[DFT-r2SCAN] Ta_Si substitutional defect at the Σ11 (113) symmetric [1-10]-tilt grain boundary in fluorite NiSi₂, area per solute atom of 0.72 nm² (remark: not checked against measurements): segregation energy from its most stable form, off the lattice sites beside an empty Si site, in bulk NiSi2 (negative if bound) (most stable site) = -1.58 eV